Computed values

1. LiC₂N₂Br [C2/m, no. 12]: HSE calculated lowest direct bandgap 6.518 eV
2. rutile tin dioxide [P4₂/mnm, no. 136], +2.4% uniaxial strain along [100]: HSE calculated band gap 2.82 eV [lab value: SnO2 (P42/mnm): band gap 3.5 eV (n-type electrode)]
3. In₃BN₂P₂ [P3m1, no. 156]: r2SCAN+D3(BJ) formation energy -0.05 eV atom⁻¹
4. FePdOTe [P4/nmm, no. 129], -0.5% uniaxial strain along [110]: GGA-PBEsol lowest q = 0 optical phonon frequency ν_opt (minus sign if imaginary) 34.96 1/cm
5. TlPbRbBr₆ [P312, no. 149], +1.5% biaxial strain in the (11-20) plane, other dimensions held: r²SCAN ε∞ (isotropic average) 3.350, directionally averaged long-wavelength refractive index 1.830
6. SnZrCu [P6₃mc, no. 186]: PET-OMat-S (machine-learned potential) bulk modulus B0 102 GPa
7. GaAl₃C₂O₂ [Fmm2, no. 42], +0.8% uniaxial strain along [010]: r2SCAN+SOC energy difference ΔE with respect to the unstrained lattice 0.525 meV per atom, σ (uniaxial, tension positive) 1.834 GPa
8. SnInRh [Ima2, no. 46]: GGA-PBEsol mean separation ⟨d⟩ between indium and its 15 closest neighbors 3.215 Å
9. Sr4Au4BiSb3 [P-43m]: SG4 density of electronic states g(E) within roughly 0.4 eV on either side of the Fermi level 0.124 states/eV per atom
10. In₂Ir₃Zr₂ [R3̄m, no. 166]: SevenNet-l3i5 (machine-learned potential) bulk modulus B0 146 GPa
11. Mg6LaHf [P4/mmm]: TPSS cell volume per atom 23.8 A^3/atom
12. Rh₂MgSi [Fm3̄m, no. 225]: r²SCAN density of electronic states g(E) within roughly 0.2 eV on either side of the Fermi level 0.304 states/eV per atom, mean magnitude of the group velocity on the Fermi surface 4.830 10⁵ m/s, Voigt–Reuss–Hill shear modulus 82.70 GPa, Young's modulus (Voigt–Reuss–Hill average) 218.4 GPa, stiffness matrix element C11 306.8 GPa, stiffness matrix element C12 150.5 GPa